{"formula": "AlCo", "sg": "Pm-3m", "case": "substrate-free layer, 1.22 nm thick, parallel to the (111) plane, 15 atomic layers, both faces Al-terminated", "xc": "RPBE on rescaled PBEsol geometries", "N(EF) [states/(eV atom)]": 0.469}
{"formula": "MoP", "sg": "P-6m2", "case": "free-standing [10-10] nanowire (d = 0.92 nm), 26 atoms per repeat, as Mo13P13", "xc": "r2SCAN meta-GGA", "remark": "magnetic here, unlike the bulk, perhaps spuriously; functionals differ widely on its moments", "N(EF) [states/(eV atom)]": 0.365}
{"formula": "Ir", "sg": "Fm-3m", "case": "free-standing 1.09 nm thick (110) film, 8 atomic layers, with 9.5 F atoms/nm² adsorbed in an ordered layer on the top face", "xc": "r2SCAN meta-GGA", "remark": "magnetic here, unlike the bulk, perhaps spuriously; functionals differ widely on its moments", "electronic density of states D(EF) per atom of the conducting material [states/(eV atom)]": 1.04}
{"formula": "TaN", "sg": "Fm-3m", "case": "randomly distributed Al_Ta substitutional defects, 2.9 per 100 lattice sites, or 6% of the Ta sites", "xc": "DFT (PBEsol)", "remark": "the perfect host distorts too", "N(EF) [states/(eV atom)]": 0.30}
{"formula": "TiSi", "sg": "Pnma", "case": "randomly distributed Ti_Si substitutional defects, 12.0 per 100 lattice sites, or 24% of the Si sites", "xc": "DFT (PBEsol)", "remark": "run without spin, though such a defect may be magnetic; the lattice partly rebuilt itself on relaxing; a cell changed shape, which a film might not allow", "N(EF) [states/(eV atom)]": 0.81}
{"formula": "ScAl3", "sg": "Pm-3m", "case": "substrate-free layer, 0.47 nm thick, parallel to the (111) plane, 2 atomic layers", "xc": "r2SCAN meta-GGA", "N(EF) [states/(eV atom)]": 0.986}
{"formula": "RuAl", "sg": "Pm-3m", "case": "randomly placed S atoms on Al sites, 6.1 per 100 lattice sites, or 12% of the Al sites", "xc": "LDA on PBEsol geometries", "N(EF) [states/(eV atom)]": 0.64}
{"formula": "Ni2Al3", "sg": "P-3m1", "case": "randomly placed Ni atoms on Al sites, 6.0 per 100 lattice sites, or 10% of the Al sites", "xc": "LDA on PBEsol geometries", "N(EF) [states/(eV atom)]": 0.43}
{"formula": "MoSi2", "sg": "I4/mmm", "case": "substrate-free layer, 0.91 nm thick, parallel to the (110) plane, 4 atomic layers", "xc": "RPBE on rescaled r²SCAN geometries", "N(EF) [states/(eV atom)]": 0.355}
{"formula": "Cu", "sg": "Fm-3m", "case": "free-standing 1.39 nm thick (110) film, 11 atomic layers", "xc": "r2SCAN meta-GGA", "N(EF) [states/(eV atom)]": 0.267}
{"formula": "NiSi", "sg": "Pnma", "case": "randomly distributed Ni vacancies, 12.0 per 100 lattice sites, or 24% of the Ni sites", "xc": "r²SCAN on PBEsol geometries", "remark": "a cell changed shape, which a film might not allow", "N(EF) [states/(eV atom)]": 0.28}
{"formula": "RhAl", "sg": "Pm-3m", "case": "free-standing 0.63 nm thick (110) film, 3 atomic layers, with 8 F atoms/nm² adsorbed in an ordered layer on the top face", "xc": "r2SCAN meta-GGA", "electronic density of states D(EF) per atom of the conducting material [states/(eV atom)]": 0.292}
{"formula": "NiSi2", "sg": "Fm-3m", "case": "randomly distributed N interstitials, 2.9 per 100 lattice sites", "xc": "LDA on PBEsol geometries", "N(EF) [states/(eV atom)]": 0.27}
{"formula": "AlNi", "sg": "Pm-3m", "case": "substrate-free layer, 0.61 nm thick, parallel to the (110) plane, 3 atomic layers", "xc": "PBEsol on rescaled r²SCAN geometries", "N(EF) [states/(eV atom)]": 0.519}
{"formula": "ZrN", "sg": "Fm-3m", "case": "randomly distributed Zr vacancies, 12.0 per 100 lattice sites, or 24% of the Zr sites", "xc": "r²SCAN on PBEsol geometries", "N(EF) [states/(eV atom)]": 0.081}
{"formula": "CoSi", "sg": "P213", "case": "free-standing [111] nanowire (d = 0.75 nm), 32 atoms per repeat, as Co16Si16", "xc": "r2SCAN meta-GGA", "remark": "partly reconstructed from the ideal cut; a lower magnetic state may have been missed; magnetic here, unlike the bulk, perhaps spuriously", "broadened density of states at the Fermi level (EF in the band gap) [states/(eV atom)]": 0.103}